{"compound": "isolated slab with 6 metal-atom layers built from bulk ferroelectric Pca21 HfO2 in the (010) orientation", "system": "polar along c, 2×1 lateral cell, bare faces, 2 Al for Hf with 1 O vacancy per 53 Å², dopants in the innermost layers", "method": "r2SCAN+rVV10", "remark": "not checked against measurements; the doped film is only metastable", "Al solution energy referenced to α-Al2O3 and m-HfO2 [eV per Al]": 0.705}
{"compound": "(0001) surface of α-Al2O3, hydroxylated with 15.3 bridging OH per nm²", "system": "reaction O-H* + SiMeCl3 → O-SiMeCl2* + HCl (first ligand exchange), simulation box cross-sectional area: 1.37 nm2", "method": "r2SCAN+rVV10", "zero-point vibrational energy (ZPVE) correction to the barrier from the adsorbed state [eV]": -0.02, "ZPE contribution to the barrier height measured from the separated reactants [eV]": 0.00, "ZPE correction to E_ads (before reaction) [eV]": 0.02, "zero-point energy correction to the reaction energy (separated reactants to separated products) [eV]": -0.11}
{"compound": "aqueous conversion of [Zr(C3H3O4)(OH)(H2O)4]²⁺ (pentagonal bipyramidal, singlet, ligand bound by 2 carboxyl O, protonated at carboxyl O) to [Zr(C3H3O4)(OH)(H2O)5]²⁺ (dodecahedral, singlet, ligand bound by 2 carboxyl O, protonated at carboxyl O)", "system": "balanced by liquid water; ligand, in any protonation state: malonate", "method": "ωB97M-V/SMD//B3LYP-D4 with 12 explicit outer waters and a learned potential's vibrations", "remark": "not checked against measurements; unsure by about 10 kJ/mol", "standard Gibbs energy change at 25 °C [kJ mol⁻¹]": 11.0}
{"compound": "scission of surface-bound SiHCH3 into surface-bound CH3 and SiH on the Co/Si termination of CoSi2(110)", "method": "harmonic transition-state theory on r2SCAN+rVV10//rev-vdW-DF2", "remark": "the same calculation in rev-vdW-DF2 missed its lab check on barriers", "log10 of the rate constant of the forward reaction in s⁻¹ at 200 °C": 1.6, "log10 of the rate constant of the forward reaction in s⁻¹ at 300 °C": 3.5, "log10 of the rate constant of the forward reaction in s⁻¹ at 400 °C": 4.9, "log10 of the reverse reaction rate per site in s⁻¹ at unit coverages and 300 °C": 2.5}
{"compound": "pristine m-ZrO2(-111)", "system": "ordered monolayer of the carboxylic acid C12H24O3 (R-COOH → RCOO* + H*, R = 11-hydroxyundecyl, H* on a surface anion)", "method": "BEEF-vdW on rev-vdW-DF2 geometries", "remark": "this kind of calculation missed its lab check", "more stable of the coverages 2.25 and 4.51 by energy per molecule [molecules/nm²]": 2.25}
{"compound": "CH2CH2I adsorbed on Rh(111) with a precoverage of 3.0 PF3 nm⁻²", "system": "slab area 1.01 × 10⁻¹⁴ cm² per cell", "method": "rev-vdW-DF2", "remark": "an adsorbed state may be short-lived", "shortest adsorbate-to-substrate C–Rh bond distance [angstrom]": 2.12, "shortest adsorbate-to-substrate I–Rh bond distance [angstrom]": 2.63, "d(C–H) in the adsorbate [angstrom]": 1.10, "d(C–C) in the adsorbate [angstrom]": 1.48, "d(C–I) in the adsorbate [angstrom]": 2.28}
{"compound": "single Mo-for-W substitution in a freestanding 2H-WSe2 monolayer strained in plane to ε_xx = ε_yy = −2%", "method": "dielectric-dependent range-separated hybrid r2SCAN", "remark": "a charge is only barely stable; such values missed their lab check", "(0/-) level relative to the valence band maximum [eV]": 2.63, "(0/-) level's depth below the conduction band minimum [eV]": 0.04, "charge-state transition energy E(0/-1) on the absolute vacuum scale [eV]": -3.07}
{"compound": "Nb on N's site in free-standing monolayer h-BN", "method": "rev-vdW-DF2", "remark": "the conduction band edge is a weakly bound state; such values missed their lab check", "(2+/+) level's depth below the conduction band minimum [eV]": 6.31}